{"compound": "ZrAgAu4", "space_group": "F-43m, #216", "method": "r²SCAN", "remark": "without LO-TO splitting", "highest zone-center phonon [cm-1]": 248}